Calculated properties

When a Cl atom (bonded to Hf of the surface) of reacted WCl6 (split into Cl5W (on Hf and O) and Cl (on Hf)) on a-HfO$_{2}$ (6.7 OH/nm²) (coverage 0.84 per nm²) is calculated with HSE06 ΔSCF on r²SCAN+rVV10 geometries (remark: its lab check passed, but had no case like this; one small patch, and a learned potential made the glass; other products may be lower), the Cl 2p3/2 BE (vs. E$_{vac}$ of the adsorbate-free surface, one-point calibration to experiment) is 202.62 eV.